Computed values

HSE predicts that Cu8Cr4Ge7O24 in P2/m has a computed minimum vertical gap between the valence and conduction bands of 1.91 eV, a calculated density of 5.97 g/cm3 and a ΔE vs. competing phases of 81 meV per atom.

r²SCAN gives Lu<sub>2</sub>RuO<sub>6</sub> in P-1, #2 a volume of 12.2 Å³/atom.

r²SCAN predicts that SrW<sub>5</sub>Ge<sub>3</sub> in Pmma, #51 has a volume of 18.9 Å³/atom.

r²SCAN predicts that V<sub>2</sub>Fe<sub>4</sub>BeSi in R-3m, #166 has an enthalpy of formation of -0.26 eV/atom.

r²SCAN gives Ti<sub>6</sub>MnGe in F4<sub>1</sub>32, #210 a calculated density of 5.35 g/cm3, a ΔE vs. competing phases of 34 meV per atom, a crystal binding energy relative to isolated atoms of 4.65 eV/atom and a N(E<sub>F</sub>) of 0.88 per eV per atom.

r²SCAN gives V<sub>3</sub>BN<sub>4</sub> in P6<sub>3</sub>mc, #186 an enthalpy of formation of -1.10 eV/atom.

r²SCAN predicts that YNiZn<sub>4</sub> in Cccm, #66 has a computed E<sub>gap</sub> of 0.00 eV.

r²SCAN+rVV10 predicts that Zn<sub>2</sub>AlO<sub>2</sub>(AsO<sub>4</sub>) in P2<sub>1</sub>/c, #14 has a volume of 11.8 Å³/atom.

r²SCAN+rVV10 gives TcCCl<sub>7</sub> in P-1, #2 (remark: the magnetic order is undecided) a maximum local magnetic moment of 1.46 μB, a magnetization of 0.11 T and an energy by which FM order is favored over the best competing order of 0.0 meV per magnetic atom.

r²SCAN+rVV10 predicts that MgZnBeS<sub>3</sub> in Pmn2<sub>1</sub>, #31 has a computed E<sub>gap</sub> of 3.14 eV.

r²SCAN predicts that WFeSi in Ama2 has a volume of 12.2 Å³/atom.

r²SCAN+rVV10 predicts that Y<sub>2</sub>ZnSe<sub>4</sub> spinel has a computed E<sub>gap</sub> of 0.62 eV.

r²SCAN+rVV10 predicts that ZnReCl<sub>6</sub> in P-31c, #163 has a magnetic moment of 0.00 μB per atom.

LAK gives ZnSiP<sub>2</sub> (zinc silicon diphosphide) in P-4m2, #115 a calculated density of 3.33 g/cm3. When ZnSiP2 (I-42d) is measured, the density is 3.35 g/cm³ (298 K, pycnometry).

r²SCAN predicts that the (10-12) surface of ZrTi2C3 in P-3m1 has a surface formation energy of 1.67 J/m2.

r²SCAN+rVV10 predicts that Cu<sub>3</sub>AlAs<sub>2</sub> in P-4m2, #115 has a calculated density of 6.90 g/cm3, a ΔE vs. competing phases of 207 meV per atom, a crystal binding energy relative to isolated atoms of 3.71 eV/atom and a N(E<sub>F</sub>) of 0.27 per eV per atom.